{"formula": "gas-phase dissociative electron attachment e⁻ + BCl2(hmds) → BCl(hmds) + Cl⁻", "case": "hmds: bis(trimethylsilyl)amido", "xc": "PBE0-D3(BJ)//ωB97X-D3(BJ)", "remark": "not checked against measurements", "thermochemical threshold energy at 0 K [eV]": 1.34}
{"formula": "beta-CSi", "case": "substitutional gold impurity at the silicon site (Au_Si), 3C polytype, charge -2, spin 1/2, about Cs symmetry, nucleus: Au with 4 C at 2.14 to 2.15 Å, part of the defect, 2.14 Å from the atom with the most spin", "xc": "DFT-HSE06", "remark": "transition-metal guests' couplings missed their lab check; the orbital term is left out, and may be large", "isotropic ¹⁹⁷Au hyperfine coupling a [MHz]": -66.2, "axial ¹⁹⁷Au hyperfine coupling b (A∥ = a + 2b) [MHz]": 20.9}
{"formula": "gaseous Mo(CH2CHCHCH2)2", "xc": "ωB97M-V//ωB97X-D3(BJ)", "energy of the singlet relative to the triplet [kJ/mol]": 16.9}
{"formula": "amorphous AlN with one added Mo atom", "case": "mean over cells' lowest sites", "xc": "r2SCAN+rVV10 on r2SCAN geometries", "remark": "not checked against measurements; a learned potential made the glass", "transition level above valence band (+3/+2) [eV]": 0.61, "transition level above valence band (+2/+1) [eV]": 0.89, "transition level above valence band (+1/0) [eV]": 1.77}